Compound, Symmetry, Case, Method, Remark, Result
Ni7Ta, P-6m2, "Cu substituting for Ni (CuNi) (site 1 of 3), 1 in 21", DFT-LDA, -, density of states N(E) averaged over approximately EF ± 0.4 eV 1.280 states/eV per atom
Sc3Hf2ZrN6, C2/m, -, TM, -, density of states N(E) averaged over approximately EF ± 0.4 eV 0.243 states/eV per atom
CuPt6Sb, Fm-3m, "Bi substituting for Sb (BiSb), 1 in 4", r²SCAN+SOC, -, density of states N(E) averaged over approximately EF ± 0.4 eV 0.707 states/eV per atom
ScHf2Fe9, R-3m, "neutral Hf vacancy, 36-atom cell", DFT (PBEsol), doubtful: it relaxed to a cell whose proportions differ from the given one's by over 8%, density of states N(E) averaged over approximately EF ± 0.4 eV 1.033 states/eV per atom; spin polarization near EF -3.87 %; cell spin magnetic moment 39.36 Bohr magnetons; maximum site-projected spin moment 1.893 Bohr magnetons